DFT results

r2SCAN+rVV10 run on Ga3AlBr6 (space group Cmc21) finished: calculated direct gap E_g^dir = 3.17 eV
HSE06 hybrid DFT run on RbLi2AsSe4 (space group #121) finished: calculated direct gap E_g^dir = 1.91 eV, calculated fundamental gap including spin–orbit effects = 1.87 eV
r2SCAN meta-GGA run on K2Cu4Sc4S9 (space group #12) finished: calculated direct gap E_g^dir = 0.96 eV
HSE06 hybrid DFT run on strontium ferrate(IV) (SrFeO3) (space group #20) finished: calculated direct gap E_g^dir = 1.04 eV
HSE06 hybrid DFT run on CeZnSbO (space group #129) finished: calculated direct gap E_g^dir = 0.62 eV
HSE06 hybrid DFT run on Yb2CoRhO6 (space group #12) finished: calculated direct gap E_g^dir = 2.48 eV
HSE06 hybrid DFT run on PdC10N2H10I2 (space group #12) finished: calculated direct gap E_g^dir = 2.98 eV, calculated fundamental gap including spin–orbit effects = 2.72 eV, calculated E_g^dir (with SOC) = 2.81 eV
HSE06 hybrid DFT run on Pa2O3Br4 (space group C2/m) finished: calculated direct gap E_g^dir = 3.15 eV, calculated fundamental gap including spin–orbit effects = 2.89 eV, calculated E_g^dir (with SOC) = 2.89 eV
HSE06 hybrid DFT run on LaBiAl2O6 (space group #44) finished: calculated direct gap E_g^dir = 4.92 eV, calculated fundamental gap including spin–orbit effects = 4.18 eV, calculated E_g^dir (with SOC) = 4.38 eV
HSE06 hybrid DFT run on C13H13N5S (space group #2) finished: calculated direct gap E_g^dir = 3.67 eV, calculated fundamental gap including spin–orbit effects = 3.60 eV
HSE06 hybrid DFT run on CsSrFeF6 (space group Imma) finished: calculated direct gap E_g^dir = 4.87 eV
HSE06 hybrid DFT run on La2PH2I (space group #164) finished: calculated direct gap E_g^dir = 2.13 eV, calculated fundamental gap including spin–orbit effects = 1.76 eV, calculated E_g^dir (with SOC) = 2.12 eV